Computed values

compound & system & theory & remark & reduction in lattice thermal conductivity at 300 K [%] & 300 K thermal resistivity rise due to defects [m K/kW] \\
\hline
4H-CSi & Mn$_{\mathrm{i}}$ defect, 4H host, orientation-averaged, 1×10²⁰ defects per cm³ in charge state +1, scattering by free electrons and holes omitted & PBEsol (partly with r²SCAN force constants) + T-matrix and Boltzmann transport & the same calculation in r2SCAN missed its lab check on dopants that give free carriers; the defect's scattering is probably a little low & 50 & 2.4 \\